formula, system, method, remark, isotropic component of the ¹⁷⁷Hf hyperfine tensor [MHz], axial part (A∥ − A_iso)/2 of the ¹⁷⁷Hf hyperfine tensor [MHz]
ferroelectric orthorhombic hafnium oxide, "V_{O}, charge +1, spin 1/2, on the O site with 3 Hf at a mean 2.10 Å, about C1 symmetry, nucleus: Hf with 6 O at 2.10 to 2.20 Å, with the most spin", PBEsol on HSE06 geometries, "hardly checked against measurements for such a metal; the electron may be partly the host's own; the orbital term is left out, and may be large; the isotropic part lacks core polarization", 195, 13.4